DSH run on monoclinic Ga3Al4BN8 (Cm), neutral N monovacancy (site 2 of 6), 48-atom host supercell finished: calculated largest gap near E_F = 2.479 eV, calculated energy separation between the highest filled and lowest empty states = 1.522 eV, net spin magnetic moment per cell = 1 μB, largest single-site spin moment (m_max) = 0.072 μB
r²SCAN run on trigonal MgCd2STe2 (P3m1) finished: cell parameter a = 4.451 angstrom, unit cell dimension c = 10.93 angstrom